crystal  space group  system  method  E_surf [J m-2]
alpha-niobium subcarbide  Pnma, orthorhombic  (212) slab  r2SCAN meta-GGA  3.06